Simulation summary

r²SCAN run on BaLaON (space group R3m, no. 160) finished: in-plane (ab) electron effective mass = 0.65 m₀, electron effective mass me* along the c direction = 0.66 m₀
r²SCAN run on TiTa5W2 (space group I4/mmm) finished: occupation n_3d per Ti atom = 2.8, occupied Ti 3d band center relative to the Fermi level = -1.24 eV, occupation n_5d per Ta atom = 4.0, occupied Ta 5d band center relative to the Fermi level = -1.85 eV, occupation n_5d per W atom = 5.0, occupied W 5d band center relative to the Fermi level = -2.09 eV
r²SCAN+rVV10 run on Cs2AcBiSe4 (space group P2/m, no. 10) finished: mean Bader basin volume V_Bader of Cs = 39.1 Å³, mean Bader basin volume V_Bader of Bi = 25.1 Å³, mean Bader basin volume V_Bader of Ac = 26.0 Å³, mean Bader basin volume V_Bader of Se = 39.4 Å³
HSE06 run on Ba2ThTiS6 (space group C2/m, no. 12) finished: calculated minimum direct band gap = 1.70 eV, calculated energy gap including spin-orbit interaction = 1.70 eV, calculated smallest direct gap including spin–orbit coupling (SOC) = 1.70 eV